Calculated properties

rev-vdW-DF2 run on supported Ta_6 cluster on a single layer of MoTe₂, lowest-energy structure found, unreacted with the surface (remark: the same calculation in r2SCAN+rVV10 missed its lab check; rests on an intact structure that is metastable against reacting with the surface) finished: binding energy per atom relative to isolated adatoms (positive = bound) = 3.39 eV, binding energy of one atom to the rest of the adsorbed cluster, relative to an isolated adatom (positive if bound) = 4.72 eV, fragmentation energy into adsorbed clusters of 3 and 3 atoms = 6.17 eV
r2SCAN+rVV10 run on cation-deficient wurtzite Zn₀.₆₇Mg₀.₃₃O with 4.17% of cation sites vacant to compensate Ga on 8.33% of cation sites, zero external stress, single Zn₂₆Mg₁₆Ga₄O₄₈ SQS cell, concerted ferroelectric switching via layered hexagonal geometry finished: volume per cation site at the transition state = 22.72 Å^3, ratio of lattice constants c/a at the transition state = 1.424, theoretical bandgap energy (at the transition state) = 1.89 eV
a mean-field microkinetic model on optB88-vdW//rev-vdW-DF2 (worse than guessing on published processes) run on thermal ALD of NiSi on Ni/Si-terminated NiSi(111) from Ni(iPr-amd)2, then SiHCl3, then H2, doses: 10 Pa for 2 s then 100 Pa for 10 s then 100 Pa for 10 s, with 5 s purges, iPr-amd: N,N'-diisopropylacetamidinate (remark: this model missed its lab check; growth from the precursor alone may be false; the precursor already loosens a ligand as it lands; the model has no sink for the precursor's carbon, so any that stays limits growth; no growth of NiSi, with solid C favoured; that may be false, as this functional puts deposition too far uphill; not yet steady) finished: net Ni growth per cycle at 300 °C = 0.013 atoms/nm², net Si growth per cycle at 300 °C = 0.0056 atoms/nm²
transition-state theory with Eckart tunneling on ωB97M-V//ωB97X-D3(BJ) run on protolytic elimination of CH₄ from SiH(CH₃)₃ + HBr to form SiHBr(CH₃)₂ in the gas phase (remark: this method missed its lab check on rates) finished: log10 of the fraction of collisions leading to reaction at 100 °C (high-pressure limit) = -23.1, log10 of the fraction of collisions leading to reaction at 200 °C (high-pressure limit) = -19.0, log10 of the fraction of collisions leading to reaction at 300 °C (high-pressure limit) = -16.3, log10 of the fraction of collisions leading to reaction at 400 °C (high-pressure limit) = -14.5
HSE06 run on monoclinic zirconium dioxide (space group #14), Tc-on-Zr substitution (Tc_Zr), μ_tot(q = +2) = 1 μB, μ_tot(q = +1) = 2 μB (remark: from an extrapolated curve; such barriers missed their lab check, and real ones can be far lower) finished: classical electron capture barrier at charge +2 from the configuration coordinate diagram = 2.40 eV
RPBE//rev-vdW-DF2 run on Al(N(CH₃)₂)3F* → Al(N(CH₃)₂)2F* + N(CH₃)₂* on the Al/Ru-terminated RuAl(110) surface (remark: this method puts whole depositions too far uphill) finished: ΔE_r (each adsorbed species calculated separately) = -0.74 eV
LAK on r2SCAN geometries run on ZnO (P63mc) with Mo on 1.39% of the Zn sites (5.9×10²⁰ cm⁻³), periodic array of neutral dopants, at the undoped r2SCAN lattice, site symmetry 3m, no spin-orbit coupling (remark: not checked against measurements; one dopant per cell can't show mixed charge states) finished: number of free electrons per dopant atom = 2
r2SCAN ΔSCF run on a-InGaZnO₄ cooled at a rate of 3 × 10¹² K/s, O atom (of those within 4 Å) whose 1s level changes most at interstitial H (charge -1) (remark: not checked against measurements; a learned potential made the glass; without the cell's charged background, about 0.2 eV higher per unit of positive charge; most sites include a lasting rearrangement of the glass; most sites probably have a lower form) finished: site-averaged O 1s CLS (31 sites, site BE minus mean O BE in the defect-free film) = -0.30 eV, O 1s core-level binding energy shift relative to the O average in the defect-free film (minimum over 31 sites) = -1.11 eV, O 1s core-level shift (CLS) from the mean O 1s BE of the defect-free film, maximum across 31 sites = 0.75 eV, O 1s core-level shift (CLS) from the mean O 1s binding energy of the defect-free film, averaged over the 5 sites with 1 In and 2 Ga nearest neighbours = -0.27 eV
PBEsol on rescaled r2SCAN geometries run on tantalum nitride (TaN) (space group #187), I interstitial migration, resting state: I_N + kicked-out N (remark: not checked against measurements; the small cell strains the interstitial, raising its energy; the small cell strains the saddle, raising its energy; a lower path may have been missed) finished: 3D migration energy barrier E_m without zero-point correction = 6.98 eV, activation energy for three-dimensional migration including r2SCAN zero-point energy = 6.97 eV
DD-PBE0 on HSE06 geometries run on m-hafnia, defect pair of a Sc-on-Hf substitution and an interstitial Cu atom (Sc_Hf–Cuᵢ), charge -1, spin 1/2, about C1 symmetry, nucleus: O with 4 Hf at 2.12 to 2.30 Å, 2.9 Å from the atom with the most spin (remark: this charge is never the stable one) finished: a_iso(¹⁷O) = -14.4 MHz, A_dip(¹⁷O) (A∥ = A_iso + 2A_dip) = -7.47 MHz, ¹⁷O nuclear quadrupole coupling e²Qq/h = -0.45 MHz, atomic spin population (Voronoi partitioning) = 0.067 electrons
r2SCAN+rVV10 run on SiH2(NEt2)2 adsorbed on bare In0.5Ga0.5As(110), undissociated, 0.51 molecules/nm² (remark: this method missed its lab check; the alloy is an ordered stand-in) finished: adsorption energy E_ads (negative = exothermic) = -1.15 eV
r2SCAN run on HZO (HfZrO₄) (space group #7), defect pair of an Y-on-Zr substitution and an O monovacancy (Y_Zr–V_O), O site, CN = 1 Hf + 2 Zr, ⟨d⟩ = 2.11 Å, M = 0 μB (q = +1) and 1 μB (q = 0) (remark: such values missed their lab check) finished: E_rel (q = +1, from the q = 0 geometry) = 1.09 eV, HR factor, q = +1, starting at the q = 0 geometry = 33, effective mode energy in charge state +1, one-dimensional +1/0 configuration coordinate = 27 meV, E_rel (q = 0, from the q = +1 geometry) = 1.11 eV, HR factor, q = 0, starting at the q = +1 geometry = 32, effective mode energy in charge state 0, one-dimensional +1/0 configuration coordinate = 28 meV